Compound  Symmetry  Case  Functional  Interatomic separation r(Zn-As) for the 4 As atoms closest to Zn [Å]  Zn–As bond-stretching stiffness for each of the 4 As atoms closest to Zn [eV/Å²]  Interatomic separation r(Zn-Ga) for the 6 Ga atoms closest to Zn [Å]  Zn–Ga bond-stretching stiffness for each of the 6 Ga atoms closest to Zn [eV/Å²]
zinc-blende GaAs  F-43m  interstitial Zn, charge +2  PBEsol  2.52  3.1  2.93  1.4